HSE gives a vanadium substitutional on zinc in sphalerite zinc telluride (25% V-doped) a total spin magnetic moment of the cell of 3 μ_B and a largest atomic spin magnetic moment of 2.583 μ_B. GGA-PBEsol predicts that rhenium on a lattice site in hcp nickel [P63/mmc] (substituted fraction x = 1/36) (remark: doubtful) has a total spin magnetic moment of the cell of 17.91 μ_B. r2SCAN+D3(BJ)-ATM gives a gallium substitutional on cadmium (next to 4 Te) in ordered Cd0.4Zn0.6S0.4Te0.6 [Cm] (substituted fraction x = 1/6) (remark: doubtful: the moment doesn't fit the electron count, so bands are partly filled on this k-mesh) a total spin magnetic moment of the cell of 0.778 μ_B and a largest atomic spin magnetic moment of 0.174 μ_B. r²SCAN predicts that an erbium substitutional on indium in zinc-blende indium phosphide [F-43m] (substituted fraction x = 1/16) has a total spin magnetic moment of the cell of 3 μ_B and a largest atomic spin magnetic moment of 2.848 μ_B. mBEEF predicts that a germanium substitutional on phosphorus in β′-lithium nickel phosphate (substituted fraction x = 1/6) has a total spin magnetic moment of the cell of 11 μ_B and a largest atomic spin magnetic moment of 1.662 μ_B. r2SCAN+D3(BJ) predicts that Al substituting for Sn in Hf2SnS3Se3 [P3m1] (1 in 4) (remark: doubtful: the moment doesn't fit the electron count, so bands are partly filled on this k-mesh) has a total spin magnetic moment of the cell of 0.689 μ_B and a largest atomic spin magnetic moment of 0.036 μ_B. r2SCAN+rVV10 gives a cadmium substitutional on copper in GaCrCu2O4 [C2/m] (substituted fraction x = 1/8) a total spin magnetic moment of the cell of 0.969 μ_B and a largest atomic spin magnetic moment of 2.559 μ_B. HSE predicts that As substituting for Al in MnAl [Pm-3m] (1 in 16) (remark: doubtful) has a total spin magnetic moment of the cell of 57.6 μ_B. r2SCAN+rVV10 predicts that a chromium substitutional on silicon (site 1 of 2) in SiSe2 (silicon diselenide) [P21/c] (substituted fraction x = 1/8) has a total spin magnetic moment of the cell of 2 μ_B and a largest atomic spin magnetic moment of 2.292 μ_B. r2SCAN+rVV10 predicts that Pb substituting for Na (4-fold site) in Na2Ga2O2SSe [Pm] (1 in 8) has a total spin magnetic moment of the cell of 1 μ_B and a largest atomic spin magnetic moment of 0.265 μ_B. HSE12 gives a neutral copper-on-aluminum antisite (next to 6 Al, 3 Co and 3 Cu) in Al4CuCo [P3m1] (supercell of 24 atoms) (remark: doubtful) a total spin magnetic moment of the cell of 6.951 μ_B. GGA-PBEsol predicts that a neutral In vacancy (next to 4 Se) in CuIn5S4Se4 [P-42m] (28-atom cell) has a total spin magnetic moment of the cell of 1.074 μ_B and a largest atomic spin magnetic moment of 0.226 μ_B. GGA-PBEsol gives a tin substitutional on aluminum (site 4 of 5) in Al5InAs4Sb2 [P3m1] (substituted fraction x = 1/20) (remark: doubtful: the moment doesn't fit the electron count, so bands are partly filled on this k-mesh) a total spin magnetic moment of the cell of 0.823 μ_B and a largest atomic spin magnetic moment of 0.097 μ_B. HSE12 predicts that a silicon substitutional on nitrogen in KNCO [R3m] (substituted fraction x = 1/16) has a total spin magnetic moment of the cell of 1 μ_B and a largest atomic spin magnetic moment of 0.179 μ_B. GGA-PBEsol gives a neutral potassium-on-lanthanum antisite in Fe2LaKO6 [P4/mmm] (supercell of 40 atoms) (remark: doubtful) a total spin magnetic moment of the cell of 25.81 μ_B. mBEEF predicts that a neutral cesium vacancy in CrInCs2I6 [Fm-3m] (supercell of 40 atoms) (remark: not the ground state; doubtful: the moment doesn't fit the electron count, so bands are partly filled on this k-mesh) has a total spin magnetic moment of the cell of 12 μ_B and a largest atomic spin magnetic moment of 3.334 μ_B.